PBEsol predicts that a Re adatom on Rh(111) has a distance to the nearest Rh atom (at its lowest site) of 2.28 Å, a height above the clean surface's outermost atom (at its lowest site) of 1.62 Å, a Bader charge (at its lowest site) of 0.41 e, a magnitude of its Hirshfeld spin moment (at its lowest site) of 0.00 μB and an energy in the hcp hollow less that in the fcc hollow of -0.146 eV.